DFT results

| compound | space group | case | functional | result | experiment |
|---|---|---|---|---|---|
| Ge4RuP4 | P1 | +1.5% biaxial strain in the (001) plane | HSE06 | theoretical smallest valence-to-conduction band gap at the same k-point 1.938 eV; ΔE vs. the undeformed cell 5.832 meV per atom; average in-plane stress (σ_xx + σ_yy)/2 (tensile > 0) 3.382 GPa | - |
| Mg4SSe3 | #221 | uniaxial strain ∥ [001]: -0.5% | HSE06 | theoretical smallest valence-to-conduction band gap at the same k-point 2.794 eV | - |
| YAl3Si2O10 | Pnn2 | - | PBEsol | theoretical smallest valence-to-conduction band gap at the same k-point 4.603 eV | - |
| 8H-SiC | - | - | DD-RSH-CAM | theoretical smallest valence-to-conduction band gap at the same k-point 4.112 eV | SiC (cubic, F-43m): smallest direct gap = 6.0 eV (300 K) |